crystal, system, functional, remark, "intrinsic coercive field from the maximum slope of the switching path, forward [MV/cm]", "intrinsic coercive field from the maximum slope of the switching path, backward [MV/cm]"
Eu-substituted polar orthorhombic ZrO2 with Eu on 6.25% of cation sites and 1.56% of the O sites vacant to compensate it, "zero pressure, single Zr30Eu2O63 SQS realization, uniform (no nucleation or domain walls) switching through the tetragonal phase", DFT (PBEsol), the same calculation in r2SCAN+rVV10 missed its lab check; real films switch at far lower fields, 7.0, 5.4
O-substituted wurtzite Al0.75Sc0.25N (anion-site fraction 6.25%) with compensating cation vacancies (cation-site fraction 2.08%), "uniform switching path through layered-hexagonal, (0001) film, ε_biax = +2%, one quasirandom Al35Sc12N45O3 cell", r2SCAN+rVV10, this method missed its lab check; real films switch at far lower fields, 19.3, 17.7
Lu-substituted polar orthorhombic Hf0.5Zr0.5O2 with Lu on 6.25% of cation sites and 1.56% of the O sites vacant to compensate it, "(111)-oriented film at +2% epitaxial strain, biaxial, one Hf15Zr15Lu2O63 special quasirandom structure, uniform switching through the Pbcm phase, oxygen ions passing through the cation planes", r2SCAN+rVV10, this method missed its lab check; real films switch at far lower fields, 18.8, 17.6
polar orthorhombic (Pca21) ZrO2 with La on 6.25% of the cation sites and W on 3.12% of the cation sites, "stress-free, one quasi-random Zr29La2WO64 cell, uniform polarization reversal with the polar and spacer layers swapping roles", r2SCAN+rVV10, this method missed its lab check; real films switch at far lower fields, 6.1, 7.4
"Na and Al co-doped wurtzite ZnO (8.33% and 8.33% of cation sites, respectively)", "zero stress, single Zn40Na4Al4O48 SQS, homogeneous polarization switching via the nonpolar h-BN-like phase", r2SCAN meta-GGA, the same calculation in r2SCAN+rVV10 missed its lab check; real films switch at far lower fields, 16.5, 16.8
polar orthorhombic (Pca21) ZrO2, "(101) film at +1% biaxial strain, uniform polarization reversal through the tetragonal structure", r2SCAN meta-GGA, the same calculation in r2SCAN+rVV10 missed its lab check; real films switch at far lower fields, 9.9, 9.8
polar orthorhombic (Pca21) ZrO2 with Lu on 6.25% of the cation sites and compensating vacancies on 1.56% of the O sites, "(111) film at -2% biaxial strain, one quasi-random Zr30Lu2O63 cell, uniform polarization reversal through the tetragonal structure", r2SCAN+rVV10, this method missed its lab check; probably an upper bound; real films switch at far lower fields, 7.5, 6.6
Ce-alloyed polar Pca2₁ HfO2 with Ce on 12.5% of cation sites, "(001) film with εxx = εyy = -2% in the film plane, one Hf28Ce4O64 SQS supercell, homogeneous reversal, former spacer layers carrying the polarization afterwards and former polar layers acting as spacers", DFT (PBEsol), the same calculation in r2SCAN+rVV10 missed its lab check; real films switch at far lower fields, 13.8, 12.0
Ce-alloyed polar Pca2₁ Hf0.5Zr0.5O2 with Ce on 12.5% of cation sites, "(111) epitaxial film, biaxial strain of -2%, alloy modelled by one Hf14Zr14Ce4O64 SQS, spatially uniform switching via a tetragonal structure", r2SCAN meta-GGA, the same calculation in r2SCAN+rVV10 missed its lab check; real films switch at far lower fields, 6.3, 7.1
Sn-alloyed polar Pca2₁ Hf0.5Zr0.5O2 with Sn on 6.25% of cation sites, "(111)-oriented film at +2% epitaxial strain, biaxial, one Hf15Zr15Sn2O64 special quasirandom structure, uniform switching through the Pbcm phase, oxygen ions passing through the cation planes", DFT-LDA, the same calculation in r2SCAN+rVV10 missed its lab check; real films switch at far lower fields, 16.3, 17.5
"Mg and Ge co-doped wurtzite GaN (4.17% and 4.17% of cation sites, respectively)", "zero stress, single Ga44Mg2Ge2N48 SQS, homogeneous polarization switching via the nonpolar h-BN-like phase", r2SCAN+rVV10, this method missed its lab check; real films switch at far lower fields, 41.2, 41.4
polar orthorhombic (Pca21) Hf0.5Zr0.5O2 with Tm on 6.25% of the cation sites and compensating vacancies on 1.56% of the O sites, "stress-free, one quasi-random Hf15Zr15Tm2O63 cell, uniform polarization reversal through the tetragonal structure", DFT-LDA, the same calculation in r2SCAN+rVV10 missed its lab check; real films switch at far lower fields, 9.7, 8.6
"Sr and Si co-doped wurtzite GaN (4.17% and 4.17% of cation sites, respectively)", "zero stress, single Ga44Sr2Si2N48 SQS, homogeneous polarization switching via the nonpolar h-BN-like phase", DFT-LDA, the same calculation in r2SCAN+rVV10 missed its lab check; real films switch at far lower fields, 43.5, 44.2
"HfO2 (polar orthorhombic, No. 29) doped with Mg and W on 6.25% and 6.25% of the cation sites respectively", "zero stress, single Hf28Mg2W2O64 SQS cell, homogeneous polarization switching with polar and spacer layers interchanged", DFT-LDA, the same calculation in r2SCAN+rVV10 missed its lab check; real films switch at far lower fields, 17.7, 16.6
Sr-substituted polar orthorhombic HfO2 with Sr on 6.25% of cation sites and 3.12% of the O sites vacant to compensate it, "(001) film with εxx = εyy = -2% in the film plane, one Hf30Sr2O62 SQS supercell, homogeneous reversal, former spacer layers carrying the polarization afterwards and former polar layers acting as spacers", r2SCAN meta-GGA, the same calculation in r2SCAN+rVV10 missed its lab check; real films switch at far lower fields, 10.4, 3.8
"ZrO2 (polar orthorhombic, No. 29) doped with Sc and Mo on 12.5% and 6.25% of the cation sites respectively", "zero stress, single Zr26Sc4Mo2O64 SQS cell, homogeneous polarization switching with polar and spacer layers interchanged", r2SCAN meta-GGA, the same calculation in r2SCAN+rVV10 missed its lab check; another path to the same state is lower; real films switch at far lower fields, 7.6, 9.2